| compound | space group | functional | result |
|---|---|---|---|
| Sn3NbLa | P63/mmc, #194 | DFT-r2SCAN | unscreened plasma energy of free electrons 2.56 eV; least unscreened plasma energy over polarisations 2.38 eV; lowest plasmon 14.69 eV; sunlight absorbed by an opaque piece 45 %; daylight through a 10 nm film 16 %; width of hyperbolic range 0.00 eV |
| fluorite-type niobium dihydride | - | DFT-r2SCAN | unscreened plasma energy of free electrons 6.06 eV; lowest plasmon 11.32 eV; plasmonic quality −ε1/ε2 at 633 nm 0.03; sunlight absorbed by an opaque piece 41 %; daylight through a 10 nm film 29 %; mean interband ε2 from 800 to 2500 nm 19 |
| Al16Pt9Ca2 | Immm, #71 | DFT-r2SCAN | unscreened plasma energy of free electrons 4.23 eV; least unscreened plasma energy over polarisations 2.39 eV; lowest plasmon 17.31 eV; plasmonic quality −ε1/ε2 at 633 nm 0.56; sunlight absorbed by an opaque piece 39 %; daylight through a 10 nm film 38 % |
| Sc4CSe2 | Cmmm | DFT-r2SCAN | unscreened plasma energy of free electrons 2.99 eV; least unscreened plasma energy over polarisations 2.14 eV; lowest plasmon 17.07 eV; sunlight absorbed by an opaque piece 59 %; daylight through a 10 nm film 54 %; width of hyperbolic range 0.00 eV |
| ordered Ta0.0625Nb0.9375 | Cmmm, #65 | DFT-r2SCAN | unscreened plasma energy of free electrons 7.94 eV; least unscreened plasma energy over polarisations 7.49 eV; lowest plasmon 10.52 eV; plasmonic quality −ε1/ε2 at 633 nm 0.10; sunlight absorbed by an opaque piece 31 %; daylight through a 10 nm film 23 % |
| InCu3La2 | Fmmm, #69 | DFT-r2SCAN | unscreened plasma energy of free electrons 3.26 eV; least unscreened plasma energy over polarisations 2.50 eV; lowest plasmon 11.61 eV; plasmonic quality −ε1/ε2 at 633 nm 0.93; sunlight absorbed by an opaque piece 35 %; daylight through a 10 nm film 43 % |
| Ag3Pd2Sr3 | Cmcm, #63 | DFT-r2SCAN | unscreened plasma energy of free electrons 3.19 eV; least unscreened plasma energy over polarisations 2.78 eV; lowest plasmon 8.15 eV; plasmonic quality −ε1/ε2 at 633 nm 0.37; sunlight absorbed by an opaque piece 43 %; daylight through a 10 nm film 39 % |
| Al2Cu3Zr3 | P63/mcm, #193 | DFT-r2SCAN | unscreened plasma energy of free electrons 2.53 eV; least unscreened plasma energy over polarisations 2.02 eV; lowest plasmon 15.82 eV; sunlight absorbed by an opaque piece 41 %; daylight through a 10 nm film 17 %; width of hyperbolic range 0.00 eV |
| Pd5AuAl | P4/mmm | DFT-r2SCAN | unscreened plasma energy of free electrons 5.61 eV; least unscreened plasma energy over polarisations 4.87 eV; plasmonic quality −ε1/ε2 at 633 nm 0.36; sunlight absorbed by an opaque piece 37 %; daylight through a 10 nm film 28 %; width of hyperbolic range 0.00 eV |
| Pt6YB2 | P6/mmm, #191 | DFT-r2SCAN | unscreened plasma energy of free electrons 5.44 eV; least unscreened plasma energy over polarisations 5.27 eV; sunlight absorbed by an opaque piece 40 %; daylight through a 10 nm film 21 %; width of hyperbolic range 0.00 eV; mean interband ε2 from 800 to 2500 nm 22 |
| SnPtSm | Pnma, #62 | DFT-r2SCAN | unscreened plasma energy of free electrons 3.62 eV; least unscreened plasma energy over polarisations 2.95 eV; lowest plasmon 13.80 eV; plasmonic quality −ε1/ε2 at 633 nm 0.02; sunlight absorbed by an opaque piece 49 %; daylight through a 10 nm film 36 % |
| Sc6FeGa2 | P-62m | DFT-r2SCAN | unscreened plasma energy of free electrons 2.50 eV; least unscreened plasma energy over polarisations 1.36 eV; lowest plasmon 13.97 eV; sunlight absorbed by an opaque piece 47 %; daylight through a 10 nm film 36 %; width of hyperbolic range 0.00 eV |